{"formula": "tetragonal C4HfNZr4(110) slab", "sg": "I4/mmm", "case": "9.3 Å thick film", "xc": "r²SCAN+D3(BJ)+SOC", "computed band-gap energy [eV]": 0.00}
{"formula": "Ag4Cd2SiGeS8", "sg": "Pm", "xc": "CAM-B3LYP", "computed band-gap energy [eV]": 4.82}
{"formula": "rhombohedral Au2CuSr(11-20) slab", "sg": "R-3m", "case": "11.1 Å thick film", "xc": "LDA", "computed band-gap energy [eV]": 0.00}
{"formula": "orthorhombic AsGa3In2Sb4(010) slab", "sg": "Imm2", "case": "4.4 Å thick film", "xc": "r²SCAN", "computed band-gap energy [eV]": 0.71}
{"formula": "hexagonal GaMg2", "sg": "P63/mmc", "xc": "HSE12", "computed band-gap energy [eV]": 0.00}
{"formula": "trigonal Co3NiRh2(11-20) slab", "sg": "P3m1", "case": "6.4 Å thick film", "xc": "r²SCAN", "computed band-gap energy [eV]": 0.00}
{"formula": "tetragonal CeNiSb2", "sg": "P4/nmm", "xc": "r²SCAN", "computed band-gap energy [eV]": 0.00}
{"formula": "orthorhombic Cs2SbTl(100) slab", "sg": "Imm2", "case": "11.5 Å thick film", "xc": "HISS+SOC", "computed band-gap energy [eV]": 0.50}
{"formula": "GaO", "sg": "Immm", "case": "(010) surface, 7.9 Å film", "xc": "HSE", "computed band-gap energy [eV]": 3.22}
{"formula": "rhombohedral Co5Cu2(11-20) slab", "sg": "R-3m", "case": "4.9 Å thick film", "xc": "r²SCAN", "computed band-gap energy [eV]": 0.00}
{"formula": "orthorhombic AgCs2S4V(010) slab", "sg": "Fddd", "case": "7.0 Å thick film", "xc": "HISS", "computed band-gap energy [eV]": 2.73}
{"formula": "trigonal Pb2S2SeSn(11-20) slab", "sg": "P-3m1", "case": "8.4 Å thick film", "xc": "HSE", "computed band-gap energy [eV]": 1.61}
{"formula": "cubic Ga2NSc6(111) slab", "sg": "Fm-3m", "case": "10.0 Å thick film", "xc": "HSEsol", "computed band-gap energy [eV]": 0.00}
{"formula": "triclinic Al2AsIn2Sb3(010) slab", "sg": "P1", "case": "4.4 Å thick film", "xc": "HSE", "computed band-gap energy [eV]": 1.95}
{"formula": "monoclinic ITeV", "sg": "P21/m", "xc": "HSE06+D3", "remark": "doubtful: the k-points may have missed a band edge, or a crossing of bands", "computed band-gap energy [eV]": 1.12}
{"formula": "trigonal ordered Sr0.25Ca0.75Cu(11-20) slab", "sg": "P3m1", "case": "10.4 Å thick film", "xc": "HISS", "computed band-gap energy [eV]": 0.00}